Computed values

Q: What does r²SCAN, with a core hole give for Pt2Si2Tm (No. 139)?
A: The mean Pt 4f7/2 core-level binding energy from core-hole calculations is 72.27 eV and the range of Pt 4f7/2 core-level binding energies across sites is 0.00 eV.

Q: What does r²SCAN, with a core hole give for PPtY (No. 187) (element: Pt)?
A: The mean Pt 4f7/2 core-level binding energy from core-hole calculations is 72.21 eV and the range of Pt 4f7/2 core-level binding energies across sites is 0.00 eV.

Task: estimate the r²SCAN, with a core hole result for PaPtP (P-6m2) (element: Pt).
Answer: mean Pt 4f7/2 core-level binding energy from core-hole calculations 72.93 eV and range of Pt 4f7/2 core-level binding energies across sites 0.00 eV

Task: estimate the r²SCAN, with a core hole result for LaPtSi3 (No. 107) (element: Pt).
Answer: mean Pt 4f7/2 core-level binding energy from core-hole calculations 72.95 eV and range of Pt 4f7/2 core-level binding energies across sites 0.00 eV